{"formula": "an isolated pair of neutral Sc and Bi atoms", "case": "lowest electronic state found, relative to the separate atoms", "xc": "scalar-relativistic CCSD(T)", "remark": "not checked against measurements; lacks spin-orbit coupling, which matters here", "interaction energy (1.1 Å apart) [eV]": 137.6, "interaction energy (1.2 Å apart) [eV]": 94.37, "interaction energy (1.3 Å apart) [eV]": 65.06, "interaction energy (1.4 Å apart) [eV]": 44.38, "interaction energy (1.5 Å apart) [eV]": 30.14, "interaction energy (1.6 Å apart) [eV]": 20.84}
{"formula": "two-atom system of uncharged Al and Zr in free space", "case": "lowest-energy electronic solution found, vs. two non-interacting atoms", "xc": "scalar-relativistic CCSD(T)", "remark": "not checked against measurements", "interaction energy (1.2 Å apart) [eV]": 47.29, "interaction energy (1.3 Å apart) [eV]": 31.19, "interaction energy (1.4 Å apart) [eV]": 20.71, "interaction energy (2 Å apart) [eV]": 0.860, "interaction energy (2.2 Å apart) [eV]": -0.366, "interaction energy (2.4 Å apart) [eV]": -1.149}
{"formula": "two-atom system of uncharged As and Ru in free space", "case": "lowest-energy electronic solution found, vs. two non-interacting atoms", "xc": "scalar-relativistic ωB97M-V", "remark": "not checked against measurements", "interaction energy (1.3 Å apart) [eV]": 38.06, "interaction energy (1.4 Å apart) [eV]": 22.36, "interaction energy (1.5 Å apart) [eV]": 12.42, "interaction energy (1.6 Å apart) [eV]": 6.162, "interaction energy (1.8 Å apart) [eV]": 0.003, "interaction energy (2 Å apart) [eV]": -2.000}
{"formula": "an isolated pair of neutral Zr and Pd atoms", "case": "lowest electronic state found, relative to the separate atoms", "xc": "scalar-relativistic Hartree-Fock", "remark": "not checked against measurements", "interaction energy (0.3 Å apart) [eV]": 10891.5, "interaction energy (0.35 Å apart) [eV]": 7450.9, "interaction energy (0.4 Å apart) [eV]": 5233.6, "interaction energy (0.45 Å apart) [eV]": 3681.6, "interaction energy (0.5 Å apart) [eV]": 2671.3, "interaction energy (0.6 Å apart) [eV]": 1520.6}